formula, symmetry, case, functional, remark, result
O interstitial at SiO2/4H-SiC interfaces on the two polar faces, -, "2.2 Å into the 4H-SiC from interface 2, the C face, (000-1), of 4H-SiC against SiO2, bonded to 3 Si at charge +2, bonded to 1 C + 2 Si at charge -2", DFT-HSE06, one site in one model; a metastable level; involves a charge that breaks a bond of the interface's own; this method missed its lab check; includes rebonding, "vertical transition level for charge -1 to 0 above the VBM of 4H-SiC 0.46 eV; ionic relaxation energy in charge state 0 after a vertical transition from charge state -1 2.52 eV; total mass-weighted displacement, 0/-1 14.8 amu^½ Å"
the reaction Ta(NH3)F5* → Ta(NH2)(HF)F4* on N-terminated ε-TaN(10-11), -, -, harmonic transition-state theory on rev-vdW-DF2, "this method missed its lab check on barriers; the barrier may be far too high, as the path may not begin at the reactant's lowest pose; only an estimate, as no saddle converged", log10 of the reverse rate constant in s⁻¹ at 300 °C 0.0
clean Ru(0001), -, "band of the umbrella of CH3 bonded to O (one mode per cell) at the reacting site before the step OMe* → O* + CH3* (earlier: OMe is adsorbed alone), lateral cell size 1.0 nm²", r2SCAN+rVV10, such values missed their lab check in r2SCAN+rVV10, harmonic normal-mode frequency 1441 1/cm; harmonic band position after H → D exchange 1085 1/cm
O dangling bond (backed by one Al and one H) near the interface of amorphous Al2O3 on monolayer WSe2, -, "0.9 Å into the amorphous Al2O3 from interface 2, total charge 0, reaction: O-H → bare O + H on a nearby anion", r2SCAN+rVV10, one path at one site in one model; only H's modes are counted; not checked against measurements, "ZPE correction to E_a,fwd with ordinary hydrogen (protium) -0.125 eV; change in forward barrier height due to zero-point energy, deuterated -0.088 eV; ZPE(transition state) − ZPE(final state) for hydrogen -0.124 eV; ZPE(transition state) − ZPE(final state) for deuterium -0.087 eV; ZPE correction to the reaction energy (H) -0.001 eV; ZPE correction to the reaction energy (D) -0.001 eV"
α-quartz SiO2(10-10) with 7.6 vicinal silanols per nm², -, "band of the bend of OH bonded to Hf and Si (mixed with the Si-O stretch of O bonded to Hf and Si; the higher in wavenumber of 2 such; one mode per cell) at the reacting site after the step O-H* + HfCl4 → O-HfCl3* + HCl, lateral cell size 1.3 nm²", rev-vdW-DF2, not checked against measurements; the product may have lower forms, out-of-plane IR intensity per cell 200 km/mol
amorphous Ga-Zn oxide (Ga:Zn = 1:5), -, "O atom (neighbours Ga at 1.85 Å (which has 4 O), Zn at 1.97 Å (4 O), Zn at 2.01 Å (4 O), Zn at 2.03 Å (3 O); 3.35 Å from the defect) at an O vacancy (charge 0; the missing O was bonded to 4 Zn; nearest metals Zn at 1.5 Å, Zn at 1.7 Å, Zn at 2.4 Å, Zn at 2.9 Å and Zn at 3.0 Å)", LAK ΔSCF on r2SCAN geometries, not checked against measurements; a learned potential made the glass; includes a lasting rearrangement of the glass, XPS chemical shift ΔE_b of the O 1s level relative to its mean in the defect-free film 0.21 eV
"single Zr atom adsorbed at an A-type, square-microfaceted step of Ti(0001)", -, -, transition-state theory on PBEsol, "the same calculation in r2SCAN+rVV10 missed its lab check on barriers; the program warned about an electronic state; the prefactor is assumed, and may be tenfold off", per-path rate constant for interlayer exchange down the step at 25 °C 190 s⁻¹; per-path rate constant for interlayer exchange down the step at 100 °C 20000 s⁻¹; per-path rate constant for interlayer exchange down the step at 250 °C 4.1e+06 s⁻¹; per-path rate constant for interlayer exchange down the step at 400 °C 7.9e+07 s⁻¹
"W(ads) on WSi2(112) (tetragonal, Si termination, Si precoverage 12.1 nm⁻²)", -, simulation cell of 1.24 nm² in the surface plane, r2SCAN+rVV10//rev-vdW-DF2, "the same calculation in rev-vdW-DF2 missed its lab check on clean surfaces; the surface itself rearranges; the layer rearranges into a higher form than its reference, and a lower one may exist", formation energy referenced to solid W 0.03 eV; coverage-induced change in adsorption energy from the clean surface (positive if weaker) -1.50 eV
Nb4N3, I4/mmm, Pt migration by the interstitial mechanism, PBEsol on r2SCAN geometries, not checked against measurements, "migration barrier within the (001) plane 3.54 eV; upper-bound activation energy for migration in three dimensions 4.21 eV; transition-state solution energy of Pt, highest saddle, vs. elemental bulk Pt 7.47 eV"
Al(Me-amd)Cl2 adsorbed on Al-terminated NiAl(100), -, "Me-amd: N,N'-dimethylacetamidinate", detailed balance with unit sticking on RPBE//rev-vdW-DF2, the same calculation in rev-vdW-DF2 missed its lab check on binding energies, log10 k_des(200 °C) in s⁻¹ 6.0; log10 k_des(300 °C) in s⁻¹ 8.7; log10 k_des(400 °C) in s⁻¹ 10.6
COOH adsorbed on the Ir(211) surface with 1.6 preadsorbed EtCp ligands per nm², -, simulation cell of 1.82 nm² in the surface plane, rev-vdW-DF2, -, smallest bond length between O of the adsorbate and Ir of the surface 2.15 Å; smallest bond length between C of the adsorbate and Ir of the surface 1.97 Å; maximum O-C bond length within the adsorbate 1.35 Å; intra-adsorbate O–H bond length 0.98 Å
"Ge(100)-(2×1), with one OH and one H on each dimer, and every OH on the same side of the row", -, "Si atom (in Cl5Si2; bonded to 3 Cl and Si) of the adsorbed product of the step O-H* + Si2Cl6 → O-Si(SiCl3)Cl2* + HCl (SiCl3 = trichlorosilyl), coverage 0.78 per nm²", PBEsol ΔSCF on r2SCAN+rVV10 geometries, not checked against measurements; the product may have lower forms, "BE(Si 2p3/2) − BE(Si 2p3/2, Si bonded to 3 Cl and Si in Si2Cl6 gas) -1.33 eV"